Simulation summary

GGA-PBEsol gives Pca2₁ ZrO2 with 12.5% Al on cation sites, compensated by vacancies on 3.12% of O sites ((111) film, +2% biaxial strain, Zr28Al4O62 SQS cell, homogeneous polarization switching via Pbcm with O crossing the cation planes) (remark: not checked against measurements; the polar phase is strongly distorted) a ferroelectric switching barrier of 143.2 meV per formula unit, a reaction energy of polarization switching, E_final − E_initial, without dopant rearrangement of 13.2 meV per formula unit and a ½ΔP on switching, c-axis component of 81.6 μC/cm2. GGA-PBEsol predicts that polar orthorhombic (Pca21) Hf0.5Zr0.5O2 with Sc on 6.25% of the cation sites and Cl on 3.12% of the anion sites (stress-free, one quasi-random Hf15Zr15Sc2O62Cl2 cell, uniform polarization reversal with oxygen crossing the cation planes, through Pbcm) (remark: not checked against measurements) has a ferroelectric switching barrier of 126.4 meV per formula unit, a reaction energy of polarization switching, E_final − E_initial, without dopant rearrangement of 2.4 meV per formula unit and a ½ΔP on switching, c-axis component of 62.9 μC/cm2.